Simulation summary

We ran DFT (PBEsol) on SrAg₄AsSb [R3m, no. 160] (-0.8% uniaxial strain parallel to [0001]) and found that its calculated band gap is 0.00 eV.
When HfMo2N3 [P63/mmc] (+1% biaxial strain in the (11-20) plane) is calculated with r2SCAN meta-GGA, the volume is 10.7 Å^3/atom.